DFT results

We ran r2SCAN on an H atom (neighbours Ga at 1.68 Å (which has 4 O), Zn at 1.76 Å (4 O); nearest O at 2.43 and 2.51 Å) at an O vacancy with one H 2.3 Å away (charge 0; as H on metal; the missing O was bonded to 3 Ga; the metals nearest to the vacant site are Ga at 1.8 Å, Ga at 2.0 Å, Ga at 2.2 Å, Ga at 3.1 Å and Zn at 3.4 Å) in amorphous oxide of Ga and Zn in the atomic ratio 5:1 (remark: not checked against measurements; a learned potential made the glass; this form is never the stable one in HSE06) and found that its isotropic ¹H HFCC is 52.3 MHz, its principal value of A(¹H) with the smallest magnitude is 50.1 MHz, its principal hyperfine parameter A_ii of ¹H (second largest in magnitude) is 50.6 MHz and its A_max(¹H) (hyperfine principal value of largest magnitude) is 56.2 MHz.
When an H atom (neighbours Ga at 1.62 Å (which has 3 O), Zn at 1.96 Å (4 O); nearest O at 2.50 and 2.75 Å) at an O vacancy holding one H (charge 0; as H on metal; the missing O was bonded to 1 In, 1 Ga and 2 Zn; nearest metals Ga at 2.0 Å, In at 2.1 Å, Zn at 2.1 Å, Ga at 2.9 Å and Zn at 3.3 Å) in amorphous InGaZnO4 generated with a cooling rate of 3 K/ps is calculated with LAK on r2SCAN geometries (remark: not checked against measurements; a learned potential made the glass; this form is never the stable one in HSE06), the isotropic ¹H HFCC is 37.7 MHz, the principal value of A(¹H) with the smallest magnitude is 33.6 MHz, the principal hyperfine parameter A_ii of ¹H (second largest in magnitude) is 35.8 MHz and the A_max(¹H) (hyperfine principal value of largest magnitude) is 43.8 MHz.
We ran HSE06 on r2SCAN geometries on an H atom (neighbours Ga at 1.58 Å (which has 4 O); nearest O at 2.60 and 2.62 Å) at an O vacancy with one H 2.1 Å away (charge 0; as H on metal; the missing O was bonded to 3 Ga; the metals nearest to the vacant site are Ga at 1.7 Å, Ga at 2.2 Å, Ga at 2.4 Å, Ga at 3.2 Å and Ga at 3.4 Å) in amorphous oxide of In and Ga in the atomic ratio 1:5 (remark: not checked against measurements; a learned potential made the glass; this form is never the stable one in HSE06) and found that its isotropic ¹H HFCC is 31.3 MHz, its principal value of A(¹H) with the smallest magnitude is 28.2 MHz, its principal hyperfine parameter A_ii of ¹H (second largest in magnitude) is 29.0 MHz and its A_max(¹H) (hyperfine principal value of largest magnitude) is 36.8 MHz.
When an H atom (neighbours Zn at 1.74 Å (which has 3 O), Zn at 1.80 Å (3 O), Ga at 2.15 Å (3 O); nearest O at 2.55 and 2.60 Å) at an O vacancy holding one H (charge 0; as H on metal; the missing O was bonded to 1 Ga and 2 Zn; nearest metals Ga at 1.6 Å, Zn at 1.9 Å, Zn at 1.9 Å, Zn at 2.9 Å and Ga at 3.2 Å) in amorphous oxide of Ga and Zn in the atomic ratio 1:5 is calculated with LAK on r2SCAN geometries (remark: not checked against measurements; a learned potential made the glass; it may ionize in a larger cell; this form is never the stable one in HSE06), the isotropic ¹H HFCC is 205 MHz, the principal value of A(¹H) with the smallest magnitude is 200 MHz, the principal hyperfine parameter A_ii of ¹H (second largest in magnitude) is 201 MHz and the A_max(¹H) (hyperfine principal value of largest magnitude) is 214 MHz.